Simulation summary

Formula; Symmetry; System; Method; Remark; Average interlayer spacing [Å]
ZrVAs2Cl2; Pm; -; PBE+D3(BJ); -; 6.019
ordered Sn0.75Ge0.25Se2; P2/m; -; r2SCAN+D3(BJ); -; 6.203
GeSb2Se4; R3m; two-dimensional crystal, N = 2 layers; rev-vdW-DF2; doubtful; 13.18
TeCrO6; Pm; -; PBE+D3(BJ); -; 4.882
TiSnS3Se; Pm; -; PBE+D3(BJ); -; 5.654
SnMoS2Se2; Cm; -; PBE+D3(BJ); -; 5.799
HgPSe3; C2/c; -; r2SCAN+D3(BJ); -; 6.774
Ga4N3Cl3; Cm; two-dimensional crystal, N = 2 layers; PBE+D3(BJ); doubtful; 7.193
BiSbS3; Cm; -; r2SCAN+D3(BJ); -; 9.225
PdTaNbS6; Cm; -; r2SCAN+D3(BJ); -; 5.811
W3MoTe7Se; Pm; -; PBE+D3(BJ); -; 13.35
Mn2PAsS6; Cm; -; rev-vdW-DF2; -; 6.234